DFT results

DFT-PBEsol gives diffusion of the pair of substitutional Ru and a vacancy on Ni sites along the Σ3 (111)[1-10] symmetric tilt grain boundary in CsCl-type NiAl (remark: not checked against measurements) an E<sub>segr</sub> vs the same defect in bulk NiAl (<0 = bound) of -0.30 eV.